First-principles data

Compound & Case & Method & Remark & Mean bond length ⟨r⟩ of the stretching bonds [Å] \\
\hline
(101)-oriented alpha-cristobalite SiO2 with 4.9 Q3 Si-OH surface sites per nm² & band of the O-H stretch of hydrogen-bonded OH bonded to Si (one mode per cell) at the reacting site after the step Hf-O-H* + HfCl4 → Hf-O-HfCl3* + HCl (earlier: HfCl4 binds at O-H and loses Cl as HCl, then H2O replaces the grafted group's Cl with OH, releasing HCl (three times)), 1.6 nm² cell & rev-vdW-DF2 & the product may have lower forms & 0.985 \\
(2×1)-reconstructed Si(100) surface with each dimer capped by one NH2 and one H and all NH2 on the same side of the row & band of the antisymmetric N-H stretch of NH2 bonded to Si (4 modes per cell), 1.2 nm² cell & rev-vdW-DF2 & - & 1.023 \\